{"compound": "isolated neutral B–Tc diatomic system", "system": "lowest electronic state found", "method": "scalar-relativistic r2SCAN", "HOMO energy at 0.125 Å [eV]": -5.17, "HOMO energy at 0.15 Å [eV]": -5.20, "HOMO energy at 0.2 Å [eV]": -5.25, "HOMO energy at 0.25 Å [eV]": -5.08, "HOMO energy at 0.3 Å [eV]": -4.89, "HOMO energy at 0.35 Å [eV]": -4.56}
{"compound": "isolated neutral Si–Rh diatomic system", "system": "lowest electronic state found", "method": "scalar-relativistic r2SCAN", "HOMO energy at 1.8 Å [eV]": -4.41, "HOMO energy at 2 Å [eV]": -4.37}
{"compound": "an isolated pair of neutral Sb and Pt atoms", "system": "lowest electronic state found", "method": "scalar-relativistic r2SCAN", "HOMO energy at 0.4 Å [eV]": -2.94, "HOMO energy at 0.45 Å [eV]": -5.88, "HOMO energy at 0.5 Å [eV]": -6.72, "HOMO energy at 0.6 Å [eV]": -2.49, "HOMO energy at 0.7 Å [eV]": -3.19, "HOMO energy at 0.8 Å [eV]": -4.09}
{"compound": "an isolated pair of neutral Mn and Cs atoms", "system": "lowest electronic state found", "method": "scalar-relativistic r2SCAN", "HOMO energy at 0.7 Å [eV]": -4.89, "HOMO energy at 0.8 Å [eV]": -4.38, "HOMO energy at 0.9 Å [eV]": -4.65, "HOMO energy at 1 Å [eV]": -5.52, "HOMO energy at 1.1 Å [eV]": -4.98, "HOMO energy at 1.2 Å [eV]": -4.87}
{"compound": "isolated neutral Ni–Hg diatomic system", "system": "lowest electronic state found", "method": "scalar-relativistic r2SCAN", "HOMO energy at 0.35 Å [eV]": -2.68, "HOMO energy at 0.4 Å [eV]": -2.87, "HOMO energy at 0.45 Å [eV]": -3.29, "HOMO energy at 0.5 Å [eV]": -4.82, "HOMO energy at 0.6 Å [eV]": -5.36, "HOMO energy at 0.7 Å [eV]": -5.01}
{"compound": "isolated neutral Be–K diatomic system", "system": "lowest electronic state found", "method": "scalar-relativistic r2SCAN", "HOMO energy at 1.3 Å [eV]": -2.90, "HOMO energy at 1.4 Å [eV]": -2.93, "HOMO energy at 1.5 Å [eV]": -2.93, "HOMO energy at 1.6 Å [eV]": -2.90, "HOMO energy at 1.8 Å [eV]": -2.87, "HOMO energy at 2 Å [eV]": -2.52}
{"compound": "isolated neutral Ge–Cd diatomic system", "system": "lowest electronic state found", "method": "scalar-relativistic r2SCAN", "HOMO energy at 0.8 Å [eV]": -7.01, "HOMO energy at 0.9 Å [eV]": -6.21, "HOMO energy at 1 Å [eV]": -5.31, "HOMO energy at 1.1 Å [eV]": -5.27, "HOMO energy at 1.2 Å [eV]": -5.47, "HOMO energy at 1.3 Å [eV]": -5.62}
{"compound": "isolated neutral N–Kr diatomic system", "system": "lowest electronic state found", "method": "scalar-relativistic r2SCAN", "HOMO energy at 0.9 Å [eV]": -3.87, "HOMO energy at 1 Å [eV]": -3.98, "HOMO energy at 1.1 Å [eV]": -4.13, "HOMO energy at 1.2 Å [eV]": -4.25, "HOMO energy at 1.3 Å [eV]": -4.35, "HOMO energy at 1.4 Å [eV]": -4.42}
{"compound": "isolated neutral F–K diatomic system", "system": "lowest electronic state found", "method": "scalar-relativistic r2SCAN", "HOMO energy at 0.4 Å [eV]": -2.96, "HOMO energy at 0.45 Å [eV]": -3.56, "HOMO energy at 0.5 Å [eV]": -3.35, "HOMO energy at 0.6 Å [eV]": -3.27, "HOMO energy at 0.7 Å [eV]": -3.04, "HOMO energy at 0.8 Å [eV]": -2.96}
{"compound": "isolated neutral Ca–Au diatomic system", "system": "lowest electronic state found", "method": "scalar-relativistic r2SCAN", "HOMO energy at 2.2 Å [eV]": -3.30}
{"compound": "isolated neutral K–V diatomic system", "system": "lowest electronic state found", "method": "scalar-relativistic r2SCAN", "HOMO energy at 1.8 Å [eV]": -2.96, "HOMO energy at 2 Å [eV]": -2.27, "HOMO energy at 2.2 Å [eV]": -2.08, "HOMO energy at 2.4 Å [eV]": -3.03, "HOMO energy at 2.6 Å [eV]": -2.93}
{"compound": "isolated neutral Mg–Ag diatomic system", "system": "lowest electronic state found", "method": "scalar-relativistic r2SCAN", "HOMO energy at 1.1 Å [eV]": -3.55, "HOMO energy at 1.2 Å [eV]": -3.55, "HOMO energy at 1.3 Å [eV]": -3.56, "HOMO energy at 1.4 Å [eV]": -3.59, "HOMO energy at 1.5 Å [eV]": -3.63, "HOMO energy at 1.6 Å [eV]": -3.67}
{"compound": "isolated neutral Nb–Rh diatomic system", "system": "lowest electronic state found", "method": "scalar-relativistic r2SCAN", "HOMO energy at 0.3 Å [eV]": -4.94, "HOMO energy at 0.35 Å [eV]": -3.68, "HOMO energy at 0.4 Å [eV]": -2.34, "HOMO energy at 0.45 Å [eV]": -3.75, "HOMO energy at 0.5 Å [eV]": -3.89, "HOMO energy at 0.6 Å [eV]": -3.07}
{"compound": "an isolated pair of neutral S and Bi atoms", "system": "lowest electronic state found", "method": "scalar-relativistic r2SCAN", "HOMO energy at 0.7 Å [eV]": -2.67, "HOMO energy at 0.8 Å [eV]": -2.60, "HOMO energy at 0.9 Å [eV]": -2.60, "HOMO energy at 1 Å [eV]": -2.64, "HOMO energy at 1.1 Å [eV]": -2.73, "HOMO energy at 1.2 Å [eV]": -2.83}
{"compound": "an isolated pair of neutral Nb and Te atoms", "system": "lowest electronic state found", "method": "scalar-relativistic r2SCAN", "HOMO energy at 0.8 Å [eV]": -3.61, "HOMO energy at 0.9 Å [eV]": -3.65, "HOMO energy at 1 Å [eV]": -3.66, "HOMO energy at 1.1 Å [eV]": -3.68, "HOMO energy at 1.2 Å [eV]": -3.78, "HOMO energy at 1.3 Å [eV]": -3.69}
{"compound": "isolated neutral Fe–Mo diatomic system", "system": "lowest electronic state found", "method": "scalar-relativistic r2SCAN", "HOMO energy at 2 Å [eV]": -3.55}